Computed values

Mg5S4Te in I-4m2 was studied in PBE0-1/3, where its theoretical bandgap equals 3.72 eV. Within TPSS, Ti3VAl2C2 in P3m1 is found to have a theoretical bandgap of 0.00 eV. Within DFT-LDA, MgSnO2 in I4mm (+1% biaxial strain in the (100) plane) is found to have a theoretical bandgap of 1.86 eV. ZnSnSbBi in R3m was studied in HSE06 hybrid DFT, where its theoretical bandgap equals 0.00 eV. Within HSE06 hybrid DFT, Ca6SeS5 in C2/m is found to have a theoretical bandgap of 3.31 eV. Ni5GaAs in P4/mmm was studied in PBEsol+DMFT, where its theoretical bandgap equals 0.00 eV. Within r2SCAN meta-GGA, indium orthoniobate in Pnc2 is found to have a theoretical bandgap of 3.84 eV. KSiO2H in Cmcm (lattice fixed to that of KCO2H) was studied in HSE06 hybrid DFT, where its theoretical bandgap equals 3.06 eV.